Task: estimate the r²SCAN+rVV10 result for a substrate-free Hf0.5Zr0.5O2 film 2 cation layers thick, cut parallel to the (001) plane of the antipolar Pbca crystal (indices defined for lattice constants 10.0, 5.2, 5.1 Å, hafnium and zirconium occupying alternate planes, nothing adsorbed) (remark: not checked against measurements; the film left that phase as it relaxed, and what it became depends on the search).
Answer: excess energy per surface area (mean of both faces, relative to the crystal) 1.539 J/m², energy relative to the bulk monoclinic (P21/c) phase 1282.9 meV per cation and magnitude of the difference between its faces' vacuum levels 0.00 eV